Computed values

fluorite-type O2Sn (space group Fm-3m), same cell size and shape as ZrO2 by DFT-PBEsol (remark: doubtful: the gap is so narrow that the bands may be inverted) => mean electron effective mass 0.12 m_e; vs measured: unstrained O2Sn (P42/mnm): electron mass 0.3 m_e (density-of-states)
CGe2Si3 (space group I-4m2) by PBE+D3(BJ)+SOC (remark: doubtful: it includes the strain energy of another functional's geometry) => formation energy 0.29 eV/atom
Ge2SbScTe5 (space group P3m1), under biaxial strain of -0.75% in the (0001) plane by rev-vdW-DF2 => volume 28.9 Å³/atom
intermetallic TiNi4Al (space group F-43m) by MACE-MPA-0 (machine-learned potential) => volume 12.3 Å³/atom